{"formula": "free-standing (100) slab of polar orthorhombic (Pca21) HfO2 with 6 cation layers", "case": "polar along c, bare 1×2 cell, Ce-doped (1 Ce for Hf per 51 Å² cell), dopants at the outermost cation layer", "xc": "LDA on r2SCAN+rVV10 geometries", "remark": "not checked against measurements; includes a lasting rearrangement of the host", "solution energy per Ce, taking up fluorite CeO2 and giving off monoclinic HfO2 [eV per Ce]": -0.487, "ΔE_vac(doped) − ΔE_vac(undoped) with ΔE_vac taken as dopant-side face minus far face [eV]": -0.40}
{"formula": "a free-standing (110) film of 6 cation layers cut from rutile (P42/mnm) TiO2", "case": "2×1 cell, bare, doped with 1 Ce for Ti per 38 Å² cell, dopants in the second cation layer", "xc": "LDA on r2SCAN+rVV10 geometries", "remark": "not checked against measurements", "solution energy (taking up fluorite CeO2 and giving off rutile TiO2) [eV per Ce]": 1.841, "ΔE_vac(doped) − ΔE_vac(undoped) with ΔE_vac taken as dopant-side face minus far face [eV]": 0.38}